First-principles data

| Crystal | Space group | System | Functional | Remark | Result |
|---|---|---|---|---|---|
| surface-bound CH3I on (10-11)-oriented hexagonal MoSi2 with silicon termination | - | - | rev-vdW-DF2 | - | longest C–H bond in the adsorbed species 1.10 angstrom; intramolecular C–I bond length of the adsorbed species 2.15 angstrom |
| the gas-phase reaction WCl5(OH) → WCl5 + OH | - | - | ωB97M(2)//PBE0-D3(BJ) | not checked against measurements; spin-orbit coupling is treated only roughly | bond dissociation enthalpy (BDE) at 298 K 282.7 kJ mol⁻¹ |
| Al-terminated NiAl(100) with one Al atom in the surface plane replaced by P | - | - | r²SCAN+rVV10 on rescaled rev-vdW-DF2 geometries | the same calculation in rev-vdW-DF2 missed its lab check on pure metals; metastable, as the impurity lies lower away from the site; reference state: run without spin, though it may be magnetic | segregation energy relative to the equivalent site 5.7 Å below the surface (negative if this site is favored) -1.26 eV |
| palladium diphosphide | C2/c, monoclinic | - | RPBE//rev-vdW-DF2 | not checked against measurements; counts from a falsely ferromagnetic state of an element | E_f (from solid Pd and black phosphorus) -0.45 eV atom⁻¹ |
| Al2O3 (amorphous) | - | reaction Al-O + NH3 → Al-NH2 + H-O of one molecule with one Al-O bond, scission of a representative 1.77 Å bond, with 4 O around the attacked aluminum and 3 Al around the leaving oxygen, whose other bonds lie 115° and 118° from it | r²SCAN on r²SCAN+rVV10 geometries | barely checked against measurements; a learned potential made the glass; other bonds change too; probably about 0.2 eV too low, to judge by coupled cluster on molecules; the search is unsure in glasses with a metal; the attacked bond doesn't fully break; a higher saddle may lie on the way | energy of the transition state with respect to the separated reactants (free molecule and glass) 2.73 eV |
| underdense amorphous InGaZnO4 of density 5.53 g/cm³ | - | In atom (bonded to 5 O; to 6 O without the defect; 3.11 Å from the defect) at interstitial H (charge +1; as a hydroxyl; nearest metals In at 2.6 Å, In at 2.7 Å, Zn at 2.8 Å, Zn at 3.0 Å and In at 3.1 Å) | LAK on r²SCAN geometries | such values missed their lab check, which had only other elements; a learned potential made the glass | ¹¹⁵In C_Q 244 MHz |
| ionizing electron–molecule collision e + Ir(OH) → OH + Ir⁺ + 2e in the gas phase | - | - | B2GP-PLYP-D3(BJ)//ωB97X-D3(BJ) | not checked against measurements; a ground state's spin is unsure | thermochemical threshold at 0 K 12.12 eV |
| the aqueous cleavage of the Si-N bond of Si(OH)3-NH2 (a cluster model of silicon nitride) by water (helped by H2SO4) | - | 3 further explicit waters, etchant at 1 mol/L, its parts already together, associative path | PBE0-D3(BJ)/SMD//B3LYP-D4 | this method missed its lab check; the change with temperature is unreliable; ωB97M-V's Si-N barriers are far below those from measured etch rates | log10 of the per-bond transition state theory rate in s⁻¹ at 80 °C with 1 M preformed etchant complex 8.3; log10 of the per-bond transition state theory rate in s⁻¹ at 160 °C with 1 M preformed etchant complex 9.3 |
| one Cr atom on suspended single-layer 1H-WS2 containing one W vacancy | - | - | rev-vdW-DF2 on r²SCAN+rVV10 geometries | the same calculation in r2SCAN+rVV10 missed its lab check | binding energy at the most stable site, relative to the free atom (positive = bound) 10.37 eV; ΔE at the most stable site, relative to an adatom on the defect-free sheet -9.29 eV |
| Al3Nb | I4/mmm | off-center Cl on Nb's site, D022 structure | PBEsol | not checked against measurements | defect formation energy relative to the lowest-energy Cl site at the Al-rich limit where a native defect becomes spontaneous 0.00 eV; defect formation energy relative to the lowest-energy Cl site at the Nb-rich limit where a native defect becomes spontaneous 1.15 eV; ΔE_f relative to the most stable Cl site (midpoint chemical potentials) 0.00 eV |
| dissociative attachment of a free electron to ZrCl3Br (gas phase, products ZrCl2Br⁻ and Cl) | - | - | ωB97M-V//ωB97X-D3(BJ) | not checked against measurements; a ground state's spin is unsure; spin-contaminated | thermochemical threshold at 0 K 3.39 eV |
| In-Ga-Zn oxide (amorphous, 1:2:1 metal atomic ratio) | - | O atom (neighbours Ga at 1.82 Å (which has 4 O), Ga at 1.89 Å (5 O), In at 2.09 Å (5 O); 2.66 Å from the defect) at an O vacancy (charge 0; the missing O was bonded to 1 In, 2 Ga and 1 Zn; nearest metals Ga at 1.6 Å, In at 1.7 Å, Ga at 2.5 Å, Zn at 2.6 Å and In at 3.8 Å), 1 eV broadening applied, energy calibrant: measured ZnO peak | r²SCAN with half a core hole | such values missed their lab check; a learned potential made the glass | O K-edge absorption onset at a cross section of 0.25 Mb 532.33 eV; spectral centroid E_c of the oxygen K-edge absorption in the range 528 to 548 eV 539.20 eV; O K-edge XAS peak position (1st of 3 peaks) 534.5 eV; E_peak (O K-edge XAS, 2nd of 3 peaks) 538.0 eV; hν at O K-edge XAS peak 3 of 3 540.0 eV |